Computed values

DD-RSH-CAM gives a Nb substitutional in diamond cubic Si a Nb dopant offset from the lattice site at q = 0 of 0.28 Å.